Computed values

1. gas-phase dissociation Ti(OtBu)2 → Ti(OtBu) + OtBu: ωB97M-V//ωB97X-D3(BJ) (remark: not checked against measurements; a ground state's spin is unsure) bond dissociation energy at 0 K 4.94 eV
2. COH(ads) → CO(ads) + H(ads) on the Mo(110) surface: r2SCAN+rVV10//rev-vdW-DF2 (remark: not checked against measurements) reaction energy (each species adsorbed separately) -0.91 eV
3. the reaction RuCp2* → Ru(cyclo[CCHCHCHCH])(Cp)* + H* on Ru(0001) precovered with 1.3 (Cp) per nm², 1.59 nm² cell: harmonic transition-state theory on optB88-vdW//rev-vdW-DF2 (remark: the same calculation in rev-vdW-DF2 missed its lab check on clean surfaces' barriers; any barrier to entering the layer is left out; may be too fast, as any rise to the separated fragments isn't counted) log10 of the reaction probability per collision from the gas (300 °C, if the layer doesn't block it) 0.0
4. CH2CHC* + O* → CHCHC* + OH* step on the (211) surface of Ir: harmonic transition-state theory on r2SCAN+rVV10//rev-vdW-DF2 (remark: the same calculation in rev-vdW-DF2 missed its lab check on barriers) log10 of the forward rate constant in s⁻¹ (200 °C, per site at unit coverages) -2.2, log10 of the forward rate constant in s⁻¹ (300 °C, per site at unit coverages) 0.5, log10 of the forward rate constant in s⁻¹ (400 °C, per site at unit coverages) 2.5, log10 of the backward rate constant in s⁻¹ (300 °C, per site at unit coverages) -3.4
5. two-atom system of uncharged Ba and Ta in free space, lowest electronic state found, spin-unrestricted: scalar-relativistic r2SCAN net number of unpaired spins (2.6 Å apart) 5
6. aqueous conversion of [B(C4H4O6)(OH)] (trigonal planar, singlet, ligand bound by 2 alcohol O, protonated at carboxyl O ×2) to [B(C4H4O6)(OH)(H2O)] (tetrahedral, singlet, ligand bound by 1 alcohol O and 1 carboxyl O, protonated at alcohol O and carboxyl O), balanced by liquid water; ligand, in any protonation state: L-tartrate: PBE0-D3(BJ)/SMD//B3LYP-D4 with no outer waters (remark: not checked against measurements) standard Gibbs energy change at 25 °C 6.7 kJ/mol
7. ZnInGaO4 (indium gallium zinc oxide) in R3m, Fe_In defect, ordered model, charge +2, 3 unpaired electrons, no free-carrier scattering, 1e20 defects/cm³, averaged over directions: r2SCAN + T-matrix and Boltzmann transport (remark: this method missed its lab check on dopants that give free carriers; the defect's scattering is probably a little low; leaves out scattering by the defect's spin or reorientation; the change in the bonds probably reaches beyond the atoms calculated; the real, disordered material conducts heat much less well) lattice thermal conductivity at 200 K 31.9 W/(m K), lattice thermal conductivity at 400 K 14.7 W/(m K), lattice thermal conductivity at 600 K 9.69 W/(m K)
8. HfO2 in space group Pca2₁ (No. 29), (101) film at -3% biaxial strain, uniform polarization reversal through the tetragonal structure: HSE06 on r2SCAN+rVV10 geometries (remark: the tetragonal structure is no minimum here, so the path may pass by others) computed band gap (at the transition state) 6.36 eV
9. two-atom system of uncharged Mo and Pt in free space, lowest electronic state found, relative to the separate atoms: scalar-relativistic LDA (remark: not checked against measurements) interaction energy (0.8 Å apart) 676.2 eV, interaction energy (0.9 Å apart) 400.6 eV, interaction energy (1 Å apart) 240.6 eV
10. bare W(110), reaction NMe3 → C3H8N* + H* (by C-H scission; NMe3 = trimethylamine), 1.13 nm² cell, gas at 10 Pa: transition-state theory on optB88-vdW//r2SCAN+rVV10 (remark: r2SCAN+rVV10 missed its lab check on sticking probabilities) log10 of the net rate per site in s⁻¹, ignoring competing reactions (150 °C) 4.5, log10 of the net rate per site in s⁻¹, ignoring competing reactions (250 °C) 4.5, log10 of the net rate per site in s⁻¹, ignoring competing reactions (350 °C) 4.4, log10 of the net rate per site in s⁻¹, ignoring competing reactions (450 °C) 4.1
11. clean Cu(111), reaction [C6H6N]* + Hf(OiPr)4 → OiPr* + [C6H6N]Hf(OiPr)3 (Hf(OiPr)4 = tetraisopropoxohafnium) at a full inhibitor layer of aniline (bound by aniline → C6H6N* + ½ H2; 5.4 per nm²), 1.48 nm² cell, gas at 10 Pa: transition-state theory on optB88-vdW//r2SCAN+rVV10 (remark: not checked against measurements; a surface atom is drawn up, over an unknown barrier; an inhibitor lifts off the surface, over an unknown barrier; an unconfirmed saddle; with estimated vibrations) Arrhenius activation energy of the reaction from the adsorbed state (250 °C) 1.53 eV, log10 of the rate constant of the reaction from the adsorbed state in s⁻¹ (250 °C) -2.8, log10 of the reverse rate constant in s⁻¹ (250 °C) 8.8, log10 of the reaction probability per collision (250 °C) -21.7
12. amorphous multicomponent oxide with In, Ga and Zn cations in a mole ratio of 1:3:2, Zn atom (neighbours O at 1.91, 1.92 and 2.02 Å; H at 1.87 Å; nearest metal Ga at 2.96 Å; 1.87 Å from the defect) at interstitial H (charge -1; as H on metal; nearest metals Zn at 1.9 Å, In at 1.9 Å, Ga at 2.6 Å, In at 2.8 Å and Zn at 2.8 Å): r2SCAN ΔSCF (remark: not checked against measurements; a learned potential made the glass; usually not the lowest form at this charge; includes a lasting rearrangement of the glass; without the cell's charged background, about 0.2 eV higher per unit of positive charge) core-level Zn 2p binding-energy shift (relative to its element's mean in the defect-free film) 0.08 eV
13. amorphous WO3 with 4.1 × 10¹⁴ OH/cm² (model of W native oxide), reaction O-H* + Ru(EtCp)2 → O-Ru(EtCp)* + EtCpH (Ru(EtCp)2 = bis(ethylcyclopentadienyl)ruthenium) at a full inhibitor layer of acetic acid (bound by AcOH + OH* → C2H3O2* + H2O; 3.4 per nm²), less one molecule per cell,, 1.46 nm² cell: rev-vdW-DF2//r2SCAN+rVV10 (remark: not checked against measurements; one patch of a glass that a learned potential made; the separated products may be too high) reaction energy (from the separated reactants to the separated products) 1.13 eV
14. gas-phase reaction Al(CH3)ClI → AlClI + CH3: PBE0-D3(BJ) (remark: not checked against measurements) reaction enthalpy at 298 K 327.6 kJ/mol, reaction entropy at 298 K and 1 bar 142 J/(mol K)
15. cleavage of the Si–O bond by aqueous HF2⁻ in the Si(OH)3-OSi(OH)3 cluster model of SiO2, 4 further explicit waters, etchant at 1 mol/L, associative path: LC-ωPBE-D3(BJ)/SMD//B3LYP-D4 (remark: this method missed its lab check) Gibbs energy of the reactant complex relative to the separated reactants (25 °C) -5.3 kJ/mol, Gibbs energy of the first transition state relative to the separated reactants (Si-F forms, 25 °C) 39.2 kJ/mol, Gibbs energy of the intermediate relative to the separated reactants (adduct, 25 °C) 17.9 kJ/mol, Gibbs energy of the second transition state relative to the separated reactants (Si-O breaks and H transfer, 25 °C) 34.1 kJ/mol, Gibbs energy of the product complex relative to the separated reactants (25 °C) -2.5 kJ/mol
16. polar orthorhombic (Pca21) ZrO2 with Sc on 6.25% of the cation sites and Nb on 6.25% of the cation sites, stress-free, one quasi-random Zr28Sc2Nb2O64 cell, uniform polarization reversal with oxygen crossing the cation planes, through Pbcm: r²SCAN (remark: not checked against measurements) switching barrier 134.6 meV per formula unit, energy of the reversed state relative to the start, with the dopants left in place 1.0 meV per formula unit, spontaneous polarization (half the charge switched along c) 68.3 μC/cm²
17. bare m-ZrO2(-111) surface, C atom (bonded to 3 H and N; one of 4 alike) of intact adsorbed SiMe2(NMe2)2, coverage 0.75 per nm²: r2SCAN ΔSCF on r2SCAN+rVV10 geometries (remark: its lab check passed, but had no case like this) core-level C 1s binding energy (from the vacuum level of the adsorbate-free surface, calibrated to one measured line) 290.99 eV
18. dissociation of adsorbed BC into adsorbed B and C on the Si-terminated (10-12) surface of TaSi2: rev-vdW-DF2 B-C distance in the transition state (breaking bond) 2.15 Å, magnitude of the transition state's imaginary frequency (rigid slab) 184 cm-1, net Bader charge on the adsorbate in the transition state -3.07 e, zero-point correction to the forward barrier -0.04 eV
19. Si(100)-(2×1) with two H per dimer, one on each dimer atom, reaction Si-H* + MoOF4 → Si-(MoOF4·H)*, 1.18 nm² cell, gas at 10 Pa: transition-state theory on r2SCAN+rVV10 (remark: this method missed its lab check on sticking probabilities; an electron probably moves on adsorption; with estimated vibrations) log10 of the prefactor of the reaction from the adsorbed state in s⁻¹ (250 °C) 12.6, log10 of the rate constant of the reaction from the adsorbed state in s⁻¹ (250 °C) 2.4
20. alpha-quartz silica in P3_221, Mg_Si–H_i complex, net spin 0 μB at charge +1 and 1 μB at charge 0, in a metastable form at charge 0: r²SCAN (remark: it has rearranged away from the named sites; from an extrapolated curve; such values missed their lab check) relaxation energy (charge +1, from the geometry of charge 0) 1.82 eV
21. amorphous indium-zinc oxide (1:5 In:Zn), In atom (bonded to 6 O; 3.44 Å from the defect) at interstitial H (charge -1; as a hydroxyl; nearest metals Zn at 2.3 Å, Zn at 2.3 Å, Zn at 2.6 Å, Zn at 2.7 Å and Zn at 2.9 Å): r²SCAN (remark: not checked against measurements; a learned potential made the glass; it may ionize in a larger cell; metals trap two of the electrons, and in HSE06 such forms are almost never as stable as charge +1; without the cell's charged background, about 0.2 eV higher per unit of positive charge; with the core hole its sign may differ) initial-state In 1s binding-energy shift (relative to its element's mean in the defect-free film) 0.15 eV, initial-state In 1s binding-energy shift (relative to the same atom without the defect) 0.09 eV
22. additional rubidium atom in the amorphous SiO2 matrix, charge +1, Fermi level at mid-gap, mean over cells' lowest sites: HSE06 on r2SCAN geometries (remark: not checked against measurements; a learned potential made the glass) solution energy (against a free Rb atom) -3.28 eV
23. Te on Se's site in free-standing monolayer PdSe2 (pentagonal): r2SCAN+rVV10 most stable charge with Fermi level in mid gap 0.00 e
24. wurtzite AlN with Sc on 33.3% of the cation sites, with the dopants filling whole columns along c, stress-free, Al32Sc16N48 cell: GGA-PBEsol static permittivity perpendicular to c (at fixed strain) 10.03, static permittivity along c (at fixed strain) 13.44